First-principles data

1. hydroxylated α-Al2O3(0001), with 15.3 bridging OH per nm², band of the bend of CH bonded to two C and Hf (the 8th highest in wavenumber of 8 such; one mode per cell) at the reacting site after the step O-H* + Hf(MeCp)2Me(OMe) → O-Hf(MeCp)2(OMe)* + CH4, 1.4 nm² cell: r2SCAN+rVV10 (remark: such values missed their lab check in r2SCAN+rVV10; the product may have lower forms) harmonic frequency 784 1/cm, harmonic band position after H → D exchange 618 1/cm
2. (2×1)-reconstructed Si(001) with all other surface sites left bare, band of the symmetric Si-H stretch of SiH2 bonded to two Si (one mode per cell) at the reacting site before the step SiH2* → Si* + H2(g) (bridging the two atoms of one dimer (Si and Si)), 2.4 nm² cell: rev-vdW-DF2 harmonic frequency 2121 1/cm
3. β-Si3N4(0001) (NH2: 6.0 nm⁻², NH: 6.0 nm⁻²), band of the N-H stretch of hydrogen-bonded NH2 bonded to two Si (the lower in wavenumber of 2 such; one mode per cell) at the reacting site before the step N-MoF5* + NH3 → N-MoF4(NH2)* + HF (earlier: MoF6 binds at N-H and loses F as HF; one surface proton had also moved), 1.5 nm² cell: rev-vdW-DF2 (remark: such values missed their lab check in r2SCAN+rVV10) harmonic frequency 2792 1/cm
4. low-cristobalite SiO2(101) (single-silanol coverage: 4.9 nm⁻²), band of the Hf-O stretch of OH bonded to Hf (mixed with the bend of OH bonded to Hf; the 2nd highest in wavenumber of 3 such; one mode per cell) at the reacting site before the step Hf-O-H* + SiCl4 → Hf-O-SiCl3* + HCl (earlier: HfCl4 binds at O-H and loses Cl as HCl, then H2O replaces the grafted group's Cl with OH, releasing HCl (three times)), 1.6 nm² cell: r2SCAN+rVV10 (remark: such values missed their lab check in r2SCAN+rVV10; less sure, as it couples to atoms that were held) harmonic frequency 616 1/cm
5. diamond-cubic germanium, point defect C_i, at the measured lattice, charge 0, Cs symmetry, local vibrational mode: the highest of 3, mainly a stretch of Ge-C: GGA-PBEsol (remark: the ground state's spin is unsure) harmonic vibrational frequency (64-site supercell, single k-point) 728 1/cm
6. hydroxylated m-HfO2(-111) (2.3 terminal OH and 2.3 μ-OH per nm²), band of the Hf-O stretch of OH bonded to Hf (mixed with the motion of the slab's own bonds; one mode per cell) at the reacting site before the step O-H* + HfBr4 → O-HfBr3* + HBr, 1.3 nm² cell: rev-vdW-DF2 (remark: such values missed their lab check in r2SCAN+rVV10; less sure, as it couples to atoms that were held) harmonic frequency 519 1/cm
7. gaseous WClBr2⁺, triplet, cation of: dibromochlorotungsten: ωB97X-D3(BJ) (remark: a ground state's spin is unsure) ω_1 (harmonic, 6 modes in ascending order) 34 1/cm, ω_2 (harmonic, 6 modes in ascending order) 43 1/cm, ω_3 (harmonic, 6 modes in ascending order) 84 1/cm, ω_4 (harmonic, 6 modes in ascending order) 310 1/cm, ω_5 (harmonic, 6 modes in ascending order) 326 1/cm, ω_6 (harmonic, 6 modes in ascending order) 481 1/cm
8. AlN(0001) with a full mixed monolayer on the first-layer Al atoms (75% NH2, 25% NH3), band of the torsion of NH2 bonded to Al (mixed with the wag of NH2 bonded to Al; the lower in wavenumber of 2 such; one mode per cell), 1.0 nm² cell: GGA-PBEsol (remark: the slab has an unscreened polarization field) harmonic frequency 536 1/cm
9. 4H-silicon carbide (P6_3mc), nearest-neighbor B_Si–F_C pair, 4H polytype, charge 0, Cs symmetry, local vibrational mode: the 2nd highest of 2, mainly a stretch of Si-F, in a phonon gap: r²SCAN (remark: its lab check passed, but had no case like this) harmonic vibrational frequency 713 1/cm, harmonic wavenumber (¹³C in place of ¹²C at a nearby C) 701 cm-1
10. TiN(111), with a full layer of NH in the places of the next N, band of the bend of NH bonded to three Ti (the highest in wavenumber of 3 such; 3 modes per cell), 0.9 nm² cell: GGA-PBEsol (remark: such values missed their lab check in r2SCAN+rVV10; an idealized termination) intensity-weighted band center in the harmonic approximation 664 1/cm
11. gaseous LaO(OH), name: hydroxooxolanthanum: ωB97X-D3(BJ) ω_1 (harmonic, 6 modes in ascending order) 148 1/cm, ω_2 (harmonic, 6 modes in ascending order) 390 1/cm, ω_3 (harmonic, 6 modes in ascending order) 466 1/cm, ω_4 (harmonic, 6 modes in ascending order) 526 1/cm, ω_5 (harmonic, 6 modes in ascending order) 796 1/cm, ω_6 (harmonic, 6 modes in ascending order) 3953 1/cm
12. gaseous PBr2⁺, singlet, cation of: phosphorus dibromide: ωB97X-D3(BJ) ω_1 (harmonic, 3 modes in ascending order) 158 1/cm, ω_2 (harmonic, 3 modes in ascending order) 496 1/cm, ω_3 (harmonic, 3 modes in ascending order) 536 1/cm
13. zircon-type hafnium silicate, nearest-neighbor F_O–H_i pair, charge 0, C1 symmetry, local vibrational mode: the 4th highest of 4, a bend or wag of H across its bond to Si, in a phonon gap: r²SCAN (remark: its lab check passed, but had no case like this) harmonic vibrational frequency 809 1/cm
14. gaseous SbCl2⁻, singlet, anion of: antimony dichloride: ωB97X-D3(BJ) (remark: a ground state's spin is unsure) ω_1 (harmonic, 3 modes in ascending order) 108 1/cm, ω_2 (harmonic, 3 modes in ascending order) 297 1/cm, ω_3 (harmonic, 3 modes in ascending order) 322 1/cm
15. GaN(0001) with a full mixed monolayer on the first-layer Ga atoms (75% NH2, 25% NH3), band of the Ga-N stretch of NH2 bonded to Ga (mixed with the torsion of NH2 bonded to Ga; motion of the slab's own bonds; 10 modes per cell), 1.0 nm² cell: rev-vdW-DF2 (remark: the slab has an unscreened polarization field) intensity-weighted band center in the harmonic approximation 542 1/cm